{"compound": "Ru", "space_group": "Fm-3m, cubic", "system": "γ-line for a rigid shift of 1/6[11-2] on the (111) plane, in-plane biaxial strain of +2% (positive = tensile)", "method": "PBEsol on r²SCAN geometries", "remark": "not checked against measurements", "unstable stacking fault energy γ_usf with relaxation only normal to the slip plane [mJ/m²]": 533, "generalized stacking fault energy (GSFE) at the end of the slip path, relaxed only normal to the fault plane [mJ/m²]": -721}
{"compound": "Si2N2O on Si(001)", "system": "Si dangling bond (backed by three Si, a centre of the Pb family) near the interface, 0.8 Å into the Si from interface 1, total charge 0, reaction: Si-H + HF → Si-F + H2", "method": "r²SCAN", "remark": "one path at one site in one model; an end point may not be fully relaxed; not checked against measurements", "initial state (IS) energy with the noninteracting neutral passivated defect and HF gas molecule as the reference [eV]": 0.58, "transition-state energy ETS referenced to the isolated neutral passivated dangling bond and HF(g) [eV]": 0.91, "FS energy vs. lone neutral passivated center and HF(g) [eV]": -0.33, "ΔE_rxn (separated reactants → separated products) [eV]": -0.94}
{"compound": "HfO2:Y,F (Pbcn, Y cation fraction 6.25%, F anion fraction 3.12%)", "system": "zero stress, one Hf30Y2O62F2 special quasirandom structure (SQS)", "method": "r²SCAN+rVV10", "volume per cation [Å³]": 36.73}
{"compound": "lacunar spinel GaNb4S8", "system": "after r2SCAN structural relaxation", "method": "PBEsol + Boltzmann transport with a constant mean free path", "remark": "the same calculation in r2SCAN missed its lab check", "apparent carrier conc. n_Hall at 295 K (from magnitude of avg. RH) [×10²² cm⁻³]": 0.665, "carrier Hall mobility normalised to a mean free path of 1 nm at 295 K [cm²/Vs]": 2.15}
{"compound": "W(110) with adsorbed WOCl", "method": "detailed balance with unit sticking on RPBE//rev-vdW-DF2", "remark": "the same calculation in rev-vdW-DF2 missed its lab check on binding energies", "log₁₀ of the desorption rate coefficient in s⁻¹ at 200 °C": -37.1, "log₁₀ of the desorption rate coefficient in s⁻¹ at 300 °C": -27.4, "log₁₀ of the desorption rate coefficient in s⁻¹ at 400 °C": -20.6}
{"compound": "scandium bromide (ScBr3)", "space_group": "R-3, rhombohedral", "method": "optB88-vdW//rev-vdW-DF2", "remark": "not checked against measurements; has imaginary modes", "ΔHf(298 K) from Sc(s) and Br2(g, 1 bar), harmonic approximation [eV per atom]": -2.067}
{"compound": "Cu (111), bare", "system": "reaction SiMe3(OMe) → SiMe3* + OMe* (SiMe3(OMe) = methoxytrimethylsilane), lateral cell area 0.88 nm², under 10 Pa of gas", "method": "transition-state theory on rev-vdW-DF2//r²SCAN+rVV10", "remark": "this method missed its lab check on sticking probabilities; with estimated vibrations", "log10[k(250 °C)/s⁻¹] for the adsorbed precursor state reacting": -1.8}
{"compound": "gas-phase dissociation P(iPr)Cl2 → PCl2 + iPr", "method": "PBE0-D3(BJ)//ωB97X-D3(BJ)", "remark": "not checked against measurements", "bond dissociation energy at 0 K [eV]": 2.66}
{"compound": "Bi on Ga's site in free-standing monolayer GaS", "method": "r²SCAN+rVV10 with spin–orbit coupling", "remark": "such values missed their lab check", "ε(-/0) − Ev [eV]": 2.38, "Ec − ε(-/0) [eV]": 0.42, "charge-state transition energy E(0/-1) on the absolute vacuum scale [eV]": -4.11, "ε(2-/-) − Ev [eV]": 3.18, "Ec − ε(2-/-) [eV]": -0.38, "charge-state transition energy E(-1/-2) on the absolute vacuum scale [eV]": -3.31}
{"compound": "tetragonal BaTiO3", "space_group": "P4mm", "system": "Co on Ti's site, with the pure elements as reservoirs", "method": "rev-vdW-DF2 with HSE06 band edges", "remark": "the perfect host is probably unstable at 0 K; not checked against measurements", "formation energy with the Fermi level at midgap [eV]": 7.68, "most stable charge state with the Fermi level at midgap [e]": -1}
{"compound": "reaction MoCl5* + Si* → MoCl4* + SiCl* on Si-terminated tetragonal MoSi2(112) precovered with 16.9 Si per nm²", "system": "in-plane cell area 1.24 nm²", "method": "RPBE//rev-vdW-DF2", "remark": "the surface itself rearranges; the layer rearranges into a lower form than its reference; the layer has a lower arrangement that the search missed", "activation energy relative to the separately adsorbed reactants [eV]": 1.12}
{"compound": "[Ru(C2H3N3)2(H2O)4]³⁺ complex in water", "system": "octahedral, doublet, ligand bound by 2 ring N, protonated at ring N ×2; ligand, in any protonation state: 1,2,4-triazole", "method": "B3LYP-D4/C-PCM with no outer waters", "d(Ru–N_ring) [Å]": 2.004, "distance from Ru to the nearest coordinated water oxygen [Å]": 2.075, "max. ruthenium–water bond length r(Ru–Ow) [Å]": 2.095}
{"compound": "a free-standing (111) film of 5 cation layers cut from cubic (Fm-3m) ZrO2", "system": "bare, held to its symmetry", "method": "r²SCAN+rVV10", "remark": "not checked against measurements", "parent bulk phase energy with the monoclinic (P21/c) bulk set to zero [meV per cation]": 138.1}
{"compound": "gas-phase electron-impact dissociative ionization CaBr + e⁻ → Ca⁺ + Br + 2e⁻", "method": "r²SCAN-D4//ωB97X-D3(BJ)", "remark": "not checked against measurements", "thermochemical threshold at 0 K [eV]": 9.81}
{"compound": "(100) boundary between ferroelectric domains with polarizations 180° apart in tetragonal PbTi0.500Hf0.500O3", "system": "single random configuration of 180 sites", "method": "PBEsol on r²SCAN+rVV10 geometries", "remark": "not checked against measurements", "domain wall energy [mJ/m²]": 88, "average domain wall migration barrier per unit area for a one-step advance of a flat wall [mJ/m²]": 15}
{"compound": "rearranged, initially bare monoclinic HfO2(001) surface at an adsorbed HF coverage of 0.9 nm⁻²", "system": "surface area of 1.05 nm² per cell", "method": "rev-vdW-DF2//r²SCAN+rVV10", "shift of the vacuum level from the unmodified surface, relative to the potential deep in the slab [eV]": 0.01}